a mean-field microkinetic model on optB88-vdW//rev-vdW-DF2 (worse than guessing on published processes) run on thermal atomic layer deposition of rhodium from Rh(cod)Cp and H2 on the Rh(211) surface, doses: 10 Pa for 2 s then 100 Pa for 10 s, with 5 s purges, cod: 1,5-cyclooctadiene (remark: this model missed its lab check; every site acts as a step edge in the model; the precursor already loosens a ligand as it lands; the model has no sink for the precursor's carbon, so any that stays limits growth; near this end, may be a numerical spike; near this end, the cycles swing, perhaps falsely, and their mean is taken) finished: lower bound of the atomic layer deposition temperature window, scanned over 50–400 °C = 300 °C
a mean-field microkinetic model on RPBE//rev-vdW-DF2 (worse than guessing on published processes) run on Ru thermal ALD process CpRu(CO)2Et/HCOOH on Ru(0001), doses: 10 Pa for 2 s then 100 Pa for 10 s, with 5 s purges (remark: this model missed its lab check; the model has no sink for the precursor's carbon, so any that stays limits growth) finished: lower bound of the atomic layer deposition temperature window, scanned over 50–400 °C = 375 °C